At the DFT-r2SCAN level, beryllium-doped germanium (Fd-3m) with a substitutional dopant concentration of 3.4×10²⁰ cm⁻³ (0.781 at.%) (periodic array of neutral dopants, at the undoped r2SCAN lattice, conduction band edge taken at L) (remark: not checked against measurements) shows a difference in Fermi level depth in the valence band (with SOC minus without, undoped host, rigid bands, equal hole count) of 0.091 eV.
According to DFT-r2SCAN, tin-doped P6₃mc InN with 1.39% substitution on the indium sublattice (4.5×10²⁰ dopant atoms/cm³) (neutral dopants in a periodic supercell, undoped r2SCAN lattice parameters) (remark: not checked against measurements) has a Δ(EF − E_CBM) on switching on spin-orbit coupling for the pristine host in the rigid-band approximation (RBA) at the same n-type carrier density of -0.003 eV.
According to DFT-r2SCAN, Te-substituted BAs (F-43m, As-site dopant fraction 6.25%, dopant concentration 2.3×10²¹ cm⁻³) (neutral dopants in a periodic supercell, undoped r2SCAN lattice parameters) (remark: not checked against measurements) has a Δ(EF − E_CBM) on switching on spin-orbit coupling for the pristine host in the rigid-band approximation (RBA) at the same n-type carrier density of 0.000 eV.
According to DFT-r2SCAN, heavily cerium-doped In2O3 (Ia-3) with 6.25% indium-site substitution (1.9×10²¹ cm⁻³) (dopants neutral and periodically repeated, 6-fold coordinated by O, cell held at the undoped r2SCAN lattice, Wyckoff site symmetry 2) (remark: not checked against measurements; another form is close in energy, and other methods may prefer it; dopant states pin the Fermi level, so the carrier count is an estimate) has a Δ(EF − E_CBM) on switching on spin-orbit coupling for the pristine host in the rigid-band approximation (RBA) at the same n-type carrier density of -0.001 eV.
According to DFT-r2SCAN, Si-substituted BP (F-43m, P-site dopant fraction 3.12%, dopant concentration 1.3×10²¹ cm⁻³) (neutral dopants in a periodic supercell, undoped r2SCAN lattice parameters) (remark: not checked against measurements) has a difference in Fermi level depth in the valence band (with SOC minus without, undoped host, rigid bands, equal hole count) of 0.014 eV.
At the DFT-r2SCAN level, bromine-doped P6₃mc ZnO with 1.39% substitution on the oxygen sublattice (5.9×10²⁰ dopant atoms/cm³) (neutral dopants in a periodic supercell, undoped r2SCAN lattice parameters) (remark: not checked against measurements) shows a Δ(EF − E_CBM) on switching on spin-orbit coupling for the pristine host in the rigid-band approximation (RBA) at the same n-type carrier density of 0.000 eV.
At the DFT-r2SCAN level, InSb:Si (F-43m, N_Si = 4.5×10²⁰ cm⁻³, 3.12% of In sites) (ordered neutral dopants, lattice constants fixed at pristine r2SCAN+rVV10 values) (remark: not checked against measurements) shows a Δ(EF − E_CBM) on switching on spin-orbit coupling for the pristine host in the rigid-band approximation (RBA) at the same n-type carrier density of -0.122 eV.
According to DFT-r2SCAN, InSb:C (F-43m, N_C = 9.0×10²⁰ cm⁻³, 6.25% of Sb sites) (ordered neutral dopants, lattice constants fixed at pristine r2SCAN+rVV10 values) (remark: not checked against measurements) has a difference in Fermi level depth in the valence band (with SOC minus without, undoped host, rigid bands, equal hole count) of 0.196 eV.
At the DFT-r2SCAN level, MgZnO2, Pmc2₁ phase, with 12.5% of Mg replaced by Ga (2.6 × 10^21 cm^-3) (atomically ordered alloy, neutral dopants on a regular lattice, r2SCAN cell of the dopant-free crystal) (remark: not checked against measurements) shows a Δ(EF − E_CBM) on switching on spin-orbit coupling for the pristine host in the rigid-band approximation (RBA) at the same n-type carrier density of -0.001 eV.